First-principles data

[PW91] MgHf2O5 in Cmcm, (001) surface, 10.5 Å film (remark: doubtful: it includes the strain energy of another functional's geometry): E_surf = 1.6 J/m2